First-principles data

When triclinic PrMnGeO5 in P-1 is calculated with PBE+U, the ΔE_f is -2.68 eV per atom. When tetragonal Ti4Cu5Ni in P4/mmm is calculated with DFT (PBE) (remark: doubtful: it includes the strain energy of another functional's geometry), the ΔE_f is -0.03 eV per atom.